Simulation summary

## cubic manganese hexafluorozirconate (No. 225)
DFT-HSE06 results
heat of formation: -3.59 eV atom⁻¹

## Zr3Nb2TiN6 (No. 156)
DFT-r2SCAN results
heat of formation: -1.64 eV atom⁻¹

## Pd3Ag (Cmmm)
PET-OMAD-S (machine-learned potential) results
heat of formation: -0.01 eV atom⁻¹

## LaTaSi (No. 129)
PET-OMAD-S (machine-learned potential) results
heat of formation: -0.53 eV atom⁻¹

## Sr2CdO2ClBr (No. 107)
MACE-MPA-0 (machine-learned potential) results
heat of formation: -2.16 eV atom⁻¹

## Ag4S3 (No. 141)
MACE-MPA-0 (machine-learned potential) results
heat of formation: 0.01 eV atom⁻¹

## Cd2SrWO6 (No. 12)
DFT-PBEsol results
heat of formation: -1.92 eV atom⁻¹

## MgSn2WO6 (R3)
DFT-PBEsol results
heat of formation: -1.93 eV atom⁻¹

## Ge5S4Se (R-3m)
vdW-DF-cx results
heat of formation: -0.38 eV atom⁻¹

## NbRuRhCu (No. 47)
MACE-MPA-0 (machine-learned potential) results
heat of formation: -0.25 eV atom⁻¹

## HgGaCl4 (No. 2)
r2SCAN+D3(BJ)+SOC results
heat of formation: -1.19 eV atom⁻¹

## Mg4SSe2Te (R3m)
PET-OMat-S (machine-learned potential) results
heat of formation: -1.17 eV atom⁻¹

## LuAlB2O6 (No. 148)
DFT-PBEsol results
heat of formation: -2.96 eV atom⁻¹

## Sn3Si4C3 (No. 8)
AM05 results
heat of formation: 0.36 eV atom⁻¹

## Ca2Pt3Zn (No. 166)
r2SCAN+SOC results
heat of formation: -0.95 eV atom⁻¹

## MgCdZn2S4 (No. 121)
MACE-MPA-0+D3(BJ) (machine-learned potential) results
heat of formation: -0.97 eV atom⁻¹

## IrSn2 (P42/mnm)
DFT-HSE06 results
heat of formation: -0.29 eV atom⁻¹

## Ba2LaTaO6 (No. 225)
DFT-r2SCAN results
heat of formation: -3.35 eV atom⁻¹

## La2AlSi (No. 26)
DFT-PBEsol results
heat of formation: -0.58 eV atom⁻¹

## Y5GaN6 (No. 10)
DFT (LDA) results
heat of formation: -1.78 eV atom⁻¹

## Pb2Cd2S3Te (No. 6)
optB88-vdW results
heat of formation: -0.54 eV atom⁻¹

## Pb4SSe2Te (No. 99)
DFT-r2SCAN results
heat of formation: -0.61 eV atom⁻¹

## Cs2BaSn2Te4 (C2/m)
DFT-r2SCAN results
heat of formation: -1.08 eV atom⁻¹

## Cd2GeSiN4 (No. 82)
r2SCAN+D3(BJ) results
heat of formation: -0.46 eV atom⁻¹

## MnNiIrSn (Pmmm)
MACE-MPA-0 (machine-learned potential) results
heat of formation: -0.16 eV atom⁻¹

## Hf2ZrMoC4 (No. 47)
PET-OMat-S (machine-learned potential) results
heat of formation: -0.72 eV atom⁻¹

## stannite-type Ag2ZnGeSe4
PET-OMat-S (machine-learned potential) results
heat of formation: -0.31 eV atom⁻¹

## BeHgMnSe3 (No. 44)
r2SCAN+rVV10 results
remark: not the ground state; doubtful: it includes the strain energy of another functional's geometry
heat of formation: -0.62 eV atom⁻¹

## CaPd2GeSi (No. 107)
OFR2 results
remark: doubtful: it includes the strain energy of another functional's geometry
heat of formation: -0.75 eV atom⁻¹

## Fr2RbBiF6 (No. 225)
DFT-PBEsol results
heat of formation: -2.61 eV atom⁻¹

## Ga2S2Te (No. 109)
DFT-r2SCAN results
heat of formation: -0.70 eV atom⁻¹

## CuIrSiS4 (No. 74)
r2SCAN+D3(BJ) results
heat of formation: -0.74 eV atom⁻¹